Computed values

1. NdRh2P2 [P4/nmm], neutral Nd vacancy, Nd-rich: r2SCAN unrelaxed defect formation energy 4.91 eV, ΔM_tot (excluding 4f moments) 0.0 μB
2. ilmenite-type ZnTiO3 [R-3], Ti-on-Zn antisite defect (Ti_Zn): r2SCAN with HSE06 band edges (remark: further charges may be stable) no. of unpaired e⁻ (charge +2) 0.00, no. of unpaired e⁻ (charge +1) 1, no. of unpaired e⁻ (charge 0) 2, no. of unpaired e⁻ (charge -1) 3
3. DyMnB4 [Pbam], (010) face, outermost layer 2 B, subsurface Dy: r2SCAN E_surf 2.9 J m-2
4. FeSbSe [P21/c], Br-for-Se substitution (Br_Se), in the growth regime where the defect forms most readily: r2SCAN with HSE06 band edges defect formation energy ΔHD,q (q = +1, EF = EV) 0.65 eV, defect formation energy ΔHD,q (q = 0, EF = EV) 1.29 eV, defect formation energy ΔHD,q (q = -1, EF = EV) 2.53 eV
5. HfO2 [Pca21], Si on Hf's site next to a vacancy of O: PBE0 binding energy (positive = bound) for (Si_Hf-V_O)²⁺ from Si_Hf⁰ + V_O²⁺ 1.41 eV, binding energy (positive = bound) for (Si_Hf-V_O)⁺ from Si_Hf⁰ + V_O⁺ 1.06 eV, binding energy (positive = bound) for (Si_Hf-V_O)⁰ from Si_Hf⁰ + V_O⁰ 0.64 eV, binding energy (positive = bound) for (Si_Hf-V_O)⁻ from Si_Hf⁻ + V_O⁰ 0.87 eV, binding energy (positive = bound) for (Si_Hf-V_O)²⁻ from Si_Hf²⁻ + V_O⁰ 0.93 eV, binding energy (positive = bound) for (Si_Hf-V_O)³⁻ from Si_Hf²⁻ + V_O⁻ 1.05 eV
6. C12H6Li2O4 [P21/c], (001) face, outermost layer H, subsurface O: r2SCAN+rVV10 mean tensile surface stress (τ11 + τ22)/2 0.0 N/m
7. quartz (SiO2) [P3221], vacancy-As pair (V_Si–As_Si): r2SCAN (remark: As_Si–v_Si(-5) can rearrange into a lower defect; the host may rearrange around As_Si–v_Si(-5); As_Si–v_Si(-5) may not be converged) metastable (4-/5-) charge transition level above the VBM 5.76 eV
8. cubic K3Sb, H interstitial (H_i), in the growth regime where the defect forms most readily: r2SCAN+rVV10 with HSE06 band edges defect formation energy ΔHD,q (q = +1, EF = EV) 0.32 eV, defect formation energy ΔHD,q (q = -1, EF = EV) 2.34 eV
9. Mn0.25Co0.75Sn2 [I4/mcm], configurationally random alloy: r2SCAN average Mn–Mn nearest-neighbor distance 2.75 Å, ⟨dNN(Mn–Co)⟩ 2.66 Å, ⟨dNN(Mn–Sn)⟩ 2.82 Å, average Co–Co nearest-neighbor distance 2.78 Å, ⟨dNN(Co–Sn)⟩ 2.75 Å
10. hexagonal Sb2Te, Si at infinite dilution: r2SCAN+rVV10 (remark: it replaces Sb; with a chemical potential of 0.0 eV for the replaced atom) dissolution energy from the elemental solute 0.50 eV
11. Sc9Al3N2 [P-3m1], (10-10) surface, ending in half a plane of ScAl over 2 Sc: r2SCAN mean tensile surface stress (τ11 + τ22)/2 1.0 N/m
12. AgGeSbO5 [C2/c], Sb on Ag's site, in the growth that favours it most: r2SCAN with HSE06 band edges (remark: further charges may be stable) formation energy (EF = Eg/2) 0.72 eV